First-principles data

atomic F adsorbed on Ru(0001) precovered with 9.8 O per nm², 1.02 nm² cell
functional: rev-vdW-DF2
shortest bond from adsorbate F to surface Ru: 1.92 Å